Simulation summary

Compound, Space group, Functional, Electronic DOS in a window of about ±0.2 eV centered on the Fermi energy [states/eV per atom], Spin polarization near the Fermi level [%], Maximum site-projected spin moment [μ_B]
tetragonal Cu2NiCo, "P4/mmm, No. 123", HSE06, 0.249, -4.88, 2.425